- PbCu$_2$O$_3$ in Cmmm, orthorhombic: DFT-LDA volume 13.1 A^3/atom
- SrMg$_3$S$_4$ in P4/mmm, tetragonal: HSE06 hybrid DFT volume 20.4 A^3/atom
- In3Ga5Se5S3 in P3m1, +1.5% biaxial strain in the (0001) plane: MACE-MPA-0+D3(BJ) (machine-learned potential) volume 26.1 A^3/atom
- HfIr$_2$Si$_2$ in I4/mmm, tetragonal: HSE06 hybrid DFT volume 15.2 A^3/atom